Sn₂Ni₄CaSr [P6̄m2, hexagonal], point defect V_Ca[0], 32-atom supercell | GGA-PBEsol | DOS near E_F (about ±0.4 eV): 0.682 states/eV per atom
Al₃Co [P6₃/mmc, hexagonal], point defect V_Co[0], 32-atom supercell | AM05 | DOS near E_F (about ±0.4 eV): 0.280 states/eV per atom
InMn₄Zr [F4̄3m, cubic], point defect W_Zr, 1 in every 4 substituted | HSE06 | DOS near E_F (about ±0.4 eV): 0.322 states/eV per atom | spin polarization ratio near the Fermi energy: -33.74 % | net spin magnetisation per cell: 57.78 μB | maximum site-projected spin moment: 4.167 μB
La2Mn3RhP4 [P-4m2], neutral Rh-on-Mn antisite (site 3 of 3), 30-atom cell | GGA-PBEsol | DOS near E_F (about ±0.4 eV): 0.723 states/eV per atom | spin polarization ratio near the Fermi energy: -5.07 % | net spin magnetisation per cell: 1.666 μB | maximum site-projected spin moment: 0.445 μB
Pd₇Rh [Fm3̄m, cubic], point defect V_Rh[0], 32-atom supercell | GGA-PBEsol | DOS near E_F (about ±0.4 eV): 1.730 states/eV per atom
SnAgBa [P4/nmm, tetragonal], point defect Ag_Sn[0], 24-atom supercell | GGA-PBEsol | DOS near E_F (about ±0.4 eV): 0.590 states/eV per atom
Ni₂ZrSi₂ [I4/mmm, tetragonal], point defect In_Si, 1 in every 10 substituted | HSE06 | DOS near E_F (about ±0.4 eV): 0.394 states/eV per atom
Pd₃FeLa₂As₄ [C222, orthorhombic], point defect Li_Pd (4-fold site), 1 in every 9 substituted | GGA-PBEsol (remark: not the ground state) | DOS near E_F (about ±0.4 eV): 0.587 states/eV per atom | spin polarization ratio near the Fermi energy: -33.10 % | net spin magnetisation per cell: 6.16 μB | maximum site-projected spin moment: 2.054 μB
Ta₂NbTi₂C₅ [R3̄m, rhombohedral] | GGA-PBEsol | DOS near E_F (about ±0.4 eV): 0.296 states/eV per atom
Ti₂NbBa₃O₉ [P3̄m1, trigonal], point defect Nb_Ba[0] (site 1 of 2), 30-atom supercell | GGA-PBEsol | DOS near E_F (about ±0.4 eV): 0.311 states/eV per atom
Ti₅GeSb₂ [C2/c, monoclinic] | SG4 | DOS near E_F (about ±0.4 eV): 0.899 states/eV per atom
BiSn₄In₁₀ [I4/m, tetragonal] | LDA | DOS near E_F (about ±0.4 eV): 0.428 states/eV per atom